DFT results

| formula | system | method | normal translational energy of GeH₂ at t = 248.9 fs [eV] | normal translational energy of GeH₂ at t = 304.2 fs [eV] | normal translational energy of GeH₂ at t = 359.31 fs [eV] |
|---|---|---|---|---|---|
| H-passivated Si₀.₅Ge₀.₅(100)-2×1 (one H on every dimer atom) after an uptake of 2.4 HCl/nm² | recoil ejection of GeH2 from the surface, kick along the outward normal to the group GeH2 as a whole, which has 2 Ge-Ge bonds to the surface and whose Ge lies 3.11 Å below the highest atom, 1.22 nm² cell at 0 K, one trajectory after a recoil of 5.174 eV | r2SCAN molecular dynamics | 0.33 | 0.33 | 0.31 |